Simulation summary

ordered Ba0.25Sr0.75O (Pm-3m, no. 221), point defect S_O (next to 6 Sr), 1/16 substitution by MACE-MPA-0+D3(BJ) (machine-learned potential) -> substitution energy 1.8 eV